DFT results

Fe₅Ga (C2/m) (NSP calculation) was studied in r2SCAN+rVV10 (remark: doubtful: it includes the strain energy of another functional's geometry), where its energy relative to the ferromagnetic start equals 808.5 meV per Fe atom.

Within HSE06, AlFe₂Zn (I4/mmm) (NSP calculation) (remark: doubtful: it includes the strain energy of another functional's geometry) is found to have an energy relative to the ferromagnetic start of 1762 meV per Fe atom.

C₂CdFeO₆ (R3̄) (ferromagnetic (0001) sheets with alternating magnetization) was studied in PBEsol (remark: doubtful: the cells may be in different spin or electronic states, so their differences needn't come from the stated change), where its energy relative to the ferromagnetic start equals 1.99 meV per Fe atom.

Within SOGGA11, trigonal FeGa₂S₄ (ferromagnetic (0001) sheets with alternating magnetization) (remark: doubtful: it includes the strain energy of another functional's geometry) is found to have an energy relative to the ferromagnetic start of 0.49 meV per Fe atom.

Within r2SCAN+SOC, Fe₃Ta₂Zr (P4/mmm) (ferromagnetic (100) sheets with alternating magnetization) (remark: doubtful: it includes the strain energy of another functional's geometry) is found to have an energy relative to the ferromagnetic start of -5.13 meV per Fe atom.

FeNbF6 (Fm-3m) (spins alternating (311) planes) was studied in MS0 (remark: doubtful: it includes the strain energy of another functional's geometry), where its energy relative to the ferromagnetic start equals 256.2 meV per Fe atom.

B₄Fe₄PdPt (P4/m) (NSP calculation) was studied in HSE06 (remark: doubtful: it includes the strain energy of another functional's geometry), where its energy relative to the ferromagnetic start equals 1469 meV per Fe atom.

Within LDA, Fe8Au (Immm) (spins alternating (001) planes) (remark: doubtful: it includes the strain energy of another functional's geometry) is found to have an energy relative to the ferromagnetic start of -39.44 meV per Fe atom.

Within r2SCAN, FePtF6 (P-31c) (spins alternating (0001) planes) (remark: doubtful) is found to have an energy relative to the ferromagnetic start of 183.8 meV per Fe atom.